Computed values

| Formula | Symmetry | System | Theory | Remark | CBM effective mass [mₑ] |
|---|---|---|---|---|---|
| monoclinic V2Sr3O8 | C2 | (001)-plane biaxial strain: +1.6% | LDA | doubtful: the differences between the cells may be largely numerical noise or rounding | 1.89 |
| triclinic IF3 | P-1 | - | HSE06+D3 | - | 1.95 |
| trigonal Al5InAs3P3 | P3m1 | ε = -2.25% along [11-20], all other strain components zero | r2SCAN | doubtful | 0.33 |
| rhombohedral Ti2GaCuO6 | R3 | (10-10)-plane biaxial strain: -1.2% | mBJ | doubtful | 3.93 |
| MgCdSn4O6 | Pm | - | r2SCAN | doubtful: the gap is so narrow that the bands may be inverted | 0.71 |
| CsCdIrCl6 | P312 | - | HLE17 | doubtful | 4.32 |
| orthorhombic ordered Cd0.25Hg0.25Zn0.5S | Ama2 | - | r2SCAN | - | 0.14 |
| tetragonal ordered Rb0.5K0.5CuC2 | P-4m2 | - | PBEsol | - | 0.40 |
| trigonal Zn3STe2 | P3m1 | uniaxially strained by +1% along [1-100] | PBEsol+D3 | - | 0.12 |
| anti-Ruddlesden–Popper Ca4As2O | I4/mmm | -0.75% biaxial strain in the (100) plane | vdW-DF-cx | - | 0.26 |
| zircon VLuO4 | - | uniaxially strained by -1% along [110] | r2SCAN | - | 1.18 |
| rhombohedral ordered W0.5Mo0.5O3 | R3m | (0001)-plane biaxial strain: -0.5% | MS2 | - | 0.83 |
| trigonal ordered Mg2Sn0.5Si0.5O4 | P3m1 | uniaxially strained by +1% along [1-100] | PBEsol | - | 0.41 |
| LuCr2AlO6 | R3 | - | r2SCAN | doubtful | 1.94 |
| rhombohedral ordered Sr0.5Ca0.5O | R-3m | (0001)-plane biaxial strain: +2% | r2SCAN | - | 0.55 |
| monoclinic C2H3N | P21/c | at 1.5 gigapascals | HSE06+D3(BJ) | - | 1.73 |